First-principles data

one Si atom on free-standing monolayer h-BN with a divacancy was studied in HSE06-D3(BJ) on r2SCAN+rVV10 geometries (remark: r2SCAN+rVV10 missed the one such barrier measured; a trap on the path costs more to leave; only between two bound sites, not for getting free; leaving the opening costs more; partly strain, at r2SCAN+rVV10's lattice constant), where its energy barrier for passing through the sheet from the landing site equals 0.33 eV.
Within ωB97M-V//r2SCAN+rVV10, the ligand transfer F* + TaCl5 → Cl* + TaFCl4, which hands Cl to a top Zn atom (originally bonded to 4 F and 1 O) on fluorinated wurtzite ZnO(10-10), with 11.9 F per nm² (1.34 nm² cell) (remark: not checked against measurements; the surface is metastable, as it has a lower form) is found to have an energy of the lowest-energy bound state located relative to the separated reactants of -2.62 eV and a ΔE_r from the lowest-energy bound state found to the separated products of 1.78 eV.
the formation of 2 NH₂* from N₂H₄* on Mo(321) at a precoverage of 12.6 NH nm⁻² (1.11 nm² cell) was studied in optB88-vdW//rev-vdW-DF2 (remark: the same calculation in rev-vdW-DF2 missed its lab check on clean surfaces' barriers; the barrier may be too high, as the path starts above the reactants' lowest state), where its activation energy from the adsorbed reactant equals 0.52 eV, its activation energy of the reverse reaction from the separately adsorbed products equals 4.46 eV and its E_TS(covered) − E_TS(clean), both relative to the gas phase equals 1.10 eV.
Within r²SCAN, a complex of a H interstitial defect and an O interstitial in hexagonal lanthanum(III) oxide (charge -1, at a 6-fold site of O, C2h symmetry, atom: the defect's H, with 2 O and 6 La as neighbours) (remark: the structure may be metastable in r2SCAN) is found to have an Einstein wavenumber ν̃_E in the stiffest direction with the remaining atoms held fixed of 1265 cm^-1, an Einstein wavenumber along the intermediate principal axis (all other atoms fixed) of 1234 cm^-1 and a ν̃_E (softest axis, all other atoms fixed) of 1053 cm^-1.
Within r2SCAN+rVV10, 2H-MoS2 (P63/mmc) with Te on 6.25% of the S sites (2.3×10²¹ cm⁻³) (bulk layered crystal, periodic array of neutral dopants, at the undoped r2SCAN+rVV10 lattice, site symmetry 3m) (remark: not checked against measurements) is found to have an average bond length around Te of 2.687 Å, a distance of Te from the ideal lattice position of 0.29 Å and an avg. NN bond length of the replaced host atom (undoped) of 2.405 Å.
The reaction AlCl3(g) → AlCl2* + Cl* (dissociative adsorption) at the two atoms of one dimer (bare Si and bare Si) on otherwise H-covered 3C-SiC(001)-2×1 (1.52 nm² cell) was studied in RPBE//r2SCAN+rVV10 (remark: r2SCAN+rVV10 missed its lab check on barriers; a higher saddle may lie on the way; the saddle covers only a later part of the step), where its activation barrier from the start of the path equals 0.01 eV and its transition-state energy relative to the separated reactants equals -1.69 eV.
Within HSE, a complex of N substituting for O and N substituting for O in cuprite dicopper oxide (in its lowest form at each charge) (remark: the spin is unsure; not checked against measurements) is found to have a relaxation volume ΔV_rel of the 0 charge state of -3.4 Å3.
gas-phase silyl group transfer between ZrF₄ and Si₂Cl₆ producing Zr(SiCl₃)F₃ and SiCl₃F was studied in ωB97X-D3(BJ) (remark: an atom bridges the metal and another atom in the product), where its Zr-Si distance (new bond, first product) equals 2.68 Å, its Mayer bond order of the first product's new zirconium–silicon bond equals 0.73 and its Hirshfeld stockholder charge on the first product's zirconium atom equals 0.80 e.
the gas-phase dissociative electron attachment e⁻ + Ni(MeCp)F → NiF⁻ + MeCp was studied in CCSD(T)//ωB97X-D3(BJ) (remark: not checked against measurements; a ground state's spin is unsure; an electronic state is unsure), where its thermochemical threshold at 0 K equals 2.58 eV.
Within RPBE on r2SCAN+rVV10 geometries, a short-circuited Cr(001)/BaTiO₃(001)/Cr(001) capacitor with a tetragonal P4mm film (17 cation planes thick, ending in BaO, bcc Cr strained to fit the film, started as one domain, polarity named as it started) (remark: not checked against measurements; the film split into two opposed domains, so its polarization and field are only means; carriers spilled into the film in r2SCAN+rVV10, so barriers and fields reflect a pinned band edge, not the interface; rough, as the potential in the film isn't linear) is found to have an out-of-plane E-field in the film (negative if depolarizing) of 0.0 MV/cm.
a perovskite SrZrO₃ supercell of 8 formula units with 2 Sr replaced by Na and 1 O removed (lowest arrangement found, stress-free, space group Pm, pseudocubic axes a ≤ b ≤ c) was studied in PBEsol on r2SCAN+rVV10 geometries (remark: not checked against measurements), where its site-averaged aa component of the Sr Born effective charge tensor equals 2.43 e, its mean strontium dynamical effective charge along the b axis equals 2.41 e, its mean strontium Born dynamical charge along c equals 2.51 e, its site-averaged aa component of the Na Born effective charge tensor equals 1.12 e, its mean sodium dynamical effective charge along the b axis equals 1.19 e and its mean sodium Born dynamical charge along c equals 1.16 e.
CH₃ on Al-terminated Al₃Ti(110) with 5.7 preadsorbed Al(CH₃) per nm² (1.4 nm² cell) was studied in rev-vdW-DF2 (remark: this method missed its lab check on clean surfaces; the layer rearranges into a lower form than its reference; the search may have missed a lower arrangement of the layer), where its adsorption energy (negative values indicate binding) equals -2.06 eV and its change in adsorption energy relative to the clean surface (positive = weaker binding) equals -0.12 eV.
Within optB88-vdW//rev-vdW-DF2, surface decomposition of CH₂CH* to CH₂C* + H* on the Al termination of NiAl(100) (remark: not checked against measurements) is found to have a reaction energy with each species adsorbed separately of 0.20 eV.
Within r2SCAN molecular dynamics, one impact of a neutral 25 eV H atom on bare MgO(100) (incident along the normal, aimed at a point 0.1 Å from the highest Mg atom, on a line that passes 0.10 Å from Mg at the top and 0.09 Å from O 2.1 Å below the top, slab at 0 K) (remark: the pseudopotentials make the closest collision's repulsion too high; one trajectory, not a mean) is found to have an E_kin of the remaining atoms at the final time step (84 fs) of 1.58 eV, a net potential energy gained by the end of the 84 fs simulation of 1.95 eV and an energy transferred to the surrounding solid, modelled by damping, over the full 84 fs trajectory of 0.02 eV.
the elementary step SiCl₄* → SiCl₃* + Cl* on the Si termination of TaSi₂(101̄2) at 15.7 nm⁻² F precoverage (1.53 nm² cell) was studied in rev-vdW-DF2 (remark: the layer has a lower arrangement that the search missed; the barrier may be far too high, as the path may not begin at the reactant's lowest pose; the surface itself rearranges; counts from the reactant's rearranged layer; the top may be too high, as its layer is in a higher form than the reactant's; the search may have missed a lower arrangement of the layer; may include a further rebuilding of the surface), where its length of the breaking Si-Cl bond in the transition state equals 2.21 Å, its absolute value of the transition-state imaginary frequency, frozen slab equals 81 cm^-1, its q_Bader(ads) at the TS equals -0.13 e and its ΔE_ZPE‡ for the forward reaction equals -0.02 eV.
Within r2SCAN with HSE06 band edges, a Mn interstitial defect in luzonite Ga₀.₇₅Al₀.₂₅As (an ordered alloy, with the pure elements as reservoirs) (remark: a lower state may be missing; not checked against measurements) is found to have a formation energy for E_F in the middle of the band gap of 1.67 eV and a most stable charge state with the Fermi level at midgap of 2 e.
Sb substituting for Y in cubic yttrium(III) oxide (Ia3̄) (charge +1, spin 1/2, on the Y site with 6 O at a mean 2.28 Å, about C3 symmetry, nucleus: O with 1 Sb at 2.12 Å and 3 Y at 2.32 to 2.40 Å, 2.12 Å from the atom with the most spin, mean of 3 alike) was studied in DD-PBE0 on HSE06 geometries (remark: this charge is never the stable one), where its isotropic part of the ¹⁷O hyperfine tensor equals -53.0 MHz, its uniaxial hyperfine constant b of the oxygen-17 nucleus (A∥ = a + 2b) equals -12.8 MHz, its eQV_zz/h at the ¹⁷O nucleus equals -4.52 MHz and its local spin population from Voronoi analysis equals 0.082 electrons.
Within TASK, oxygen interstitial close to the amorphous Al₂O₃/amorphous InGa₃Zn₂O₈ interface (2.2 Å into the amorphous InGa3Zn2O8 from interface 1, bonded to 1 Al + 1 In + 1 Zn at charge +2, bonded to 2 Al + 1 Ga + 1 Zn at charge -2) (remark: one site in one model; a metastable level in HSE06; includes a wider rearrangement of the stack; not converged with the cell's size; its depth differs with its charge; the same calculation in HSE06 missed its lab check) is found to have a (0/-1) charge transition level above the a-InGa₃Zn₂O₈ VBM of 1.49 eV.
Within RPBE on rescaled r2SCAN geometries, a Br interstitial defect in hexagonal tantalum mononitride (P6̄2m) (most stable site, Br takes a site of N and pushes that atom out, Br next to 5 Ta and 4 N, host N displaced off the lattice sites, Br taken from Br2 gas) (remark: not checked against measurements; the small cell strains the interstitial, raising its energy) is found to have a dissolution energy neglecting zero-point vibrations of 9.05 eV and a solution energy including r2SCAN zero-point energy of 9.10 eV.
Within optB88-vdW//rev-vdW-DF2, H₂(ads) → 2 H(ads) on Al/Rh-terminated RhAl(110), CH₃ precoverage 8.9 nm⁻² (1.01 nm² cell) (remark: not checked against measurements) is found to have a reaction energy with each species adsorbed separately of -0.02 eV.
An O atom (in CO; bonded to C) of the adsorbed product of the step CoCp(CO)2 → Co(C5H5)(CO)* + CO* on bare Al(111) slab (coverage 0.91 per nm²) was studied in PBEsol ΔSCF on r2SCAN+rVV10 geometries (remark: its lab check passed, but had no case like this; the product may have lower forms), where its E_B(O 1s) (E_F = 0, calibrated to one experimental line) equals 532.62 eV.
Within rev-vdW-DF2, Cp2Ru on a clean Ir(111) surface (coverage 0.98 per nm², intact) (remark: the same calculation in r2SCAN+rVV10 missed its lab check; partly dissociated, with a bond stretched by over 18%; at best metastable, as a reacted form is lower in r2SCAN+rVV10) is found to have an E_ads (negative for stable adsorption) of -2.08 eV.
Within rev-vdW-DF2, Ru(CH2C(CH)CH2)(CO)3 adsorbed on Al/Ru-terminated RuAl(110) (remark: this method missed its lab check; a ligand is bound by another atom than usual) is found to have a formation energy ΔE_f with respect to solid ruthenium and gaseous CH₄, H₂O and H₂ of 6.35 eV.
Within rev-vdW-DF2, the reaction Cu(Cp)* → Cu(cyclo[CCHCHCHCH])* + H* on Al/Cu-terminated η2-CuAl(001) (axes b < c < a) is found to have a length of the breaking C-H bond in the transition state of 1.58 Å, an absolute value of the transition-state imaginary frequency, frozen slab of 1103 cm^-1, a q_Bader(ads) at the TS of -1.54 e and a ΔE_ZPE‡ for the forward reaction of -0.21 eV.
Within rev-vdW-DF2//r2SCAN+rVV10, Ta(NMe2)5 adsorbed on aminated monoclinic HfO2(001), with 3.8 bridging NH2 and 3.8 bridging OH per nm² (coverage 0.95 per nm², intact) (remark: not checked against measurements; the surface is metastable, as it has a lower form) is found to have an E_ads (negative for stable adsorption) of -0.88 eV.
P on Se's site in MgZn7Se8 (F-43m) (an ordered alloy, on the 16e site with 3 Zn + 1 Mg neighbours at a mean 2.47 Å) was studied in r²SCAN, where its unpaired-electron count n_unp at a net charge of 0 equals 1 and its unpaired-electron count n_unp at a net charge of -1 equals 0.0.
Within PBEsol on r2SCAN geometries, one impact of a neutral 25 eV Ar atom on (100) surface of silicon, initially bare with p(2×2) buckled dimers, after addition of 8.5 fluorine atoms per square nanometer (incident along the normal, on a line that passes 0.78 Å from F 1.4 Å above the top and 0.24 Å from Si 0.1 Å below the top, slab at 0 K, at the moment of the greatest force on the projectile) (remark: not checked against measurements; one trajectory, not a mean) is found to have a potential energy with respect to the substrate at rest and the projectile at infinite separation of 6.98 eV.
An O atom (neighbours In at 2.10 Å (which has 5 O), In at 2.20 Å (5 O), In at 2.22 Å (6 O), In at 2.23 Å (6 O)) in amorphous In2O3 (defect-free, quenched sample 7, 1 eV broadening, energy scale calibrated to ZnO's measured peak) was studied in r2SCAN with a full core hole (remark: such values missed their lab check; a learned potential made the glass), where its oxygen K-edge photoabsorption onset (defined by σ reaching 0.25 Mb) equals 531.45 eV, its O K-edge XAS centroid (528–548 eV) equals 538.35 eV, its O K-edge XAS peak position (1st of 4 peaks) equals 533.2 eV, its energy of the 2nd of 4 peaks in the O K-edge XANES equals 537.1 eV, its energy of the 3rd of 4 peaks in the O K-edge XAS spectrum equals 540.9 eV and its energy of the 4th of 4 peaks in the oxygen K-edge X-ray absorption spectrum equals 543.4 eV.
the gas-phase protolysis Cu(iPr-amd) + CH3CH(CH3)OH → Cu(CH3CH(CH3)O) + HiPr-amd (HiPr-amd: N,N'-diisopropylacetamidine, iPr-amd: N,N'-diisopropylacetamidinate) was studied in ωB97X-D3(BJ), where its ΔS_rxn at 298 K and 1 bar equals 6.5 J/(mol K) and its ZPE correction to ΔH_rxn equals 1.8 kJ mol⁻¹.
ZnTe (F-43m) with N on 6.25% of the Te sites (1.1×10²¹ cm⁻³) (periodic array of neutral dopants, at the undoped r2SCAN+rVV10 lattice) was studied in r²SCAN (remark: the same calculation in HSE06 missed its lab check), where its change in conductivity effective mass on including SOC (pristine host, rigid-band model, same hole density) equals 21 %.
the reaction Rh(Me-amd)(CO)2* → Rh(CH3NC(CH3)NCH2)(CO)2* + H* on Rh(111) (Me-amd: N,N'-dimethylacetamidinate) was studied in RPBE//rev-vdW-DF2 (remark: a ligand is bound by another atom than usual), where its activation energy from the adsorbed reactant equals 0.42 eV.
polar orthorhombic (Pca21) HfO2 with uncompensated vacancies on 3.12% of the O sites ((111) film at +2% biaxial strain, Hf32O62 cell, uniform polarization reversal with oxygen crossing the cation planes, through Pbcm) was studied in r2SCAN+rVV10 (remark: not checked against measurements), where its ferroelectric switching barrier equals 170.5 meV per formula unit, its E_reversed − E_initial (dopants fixed in place) equals 0.0 meV per formula unit, its ferroelectric polarization P_s along c, half of the total reversal 2P_s equals 70.2 μC cm⁻² and its spontaneous polarization in the film thickness direction equals 40.1 μC cm⁻².